Simulation summary

crystal & symmetry & method & result \\
\hline
K2LaSbTe4 & P2/m & r2SCAN+rVV10 & E$_{form}$ -1.16 eV/atom \\
Pd$_6$AuIn intermetallic & P$\bar{6}$m2, no. 187 & DFT (r2SCAN) & n(In 5p) per atom summed over filled states 1.9; occupied In 5p band center relative to the Fermi level -3.63 eV \\
SbTe & Imm2, no. 44 & r2SCAN+rVV10 & interband imaginary permittivity ε″ at 3 eV 17; interband imaginary permittivity ε″ at 5 eV 4.6 \\
SrPdPt$_2$Si$_2$ (strontium palladium platinum silicide) & P$\bar{3}$m1, no. 164 & DFT (r2SCAN) & ρλ along the worst axis 98.2 ×10⁻¹⁶ Ω m² \\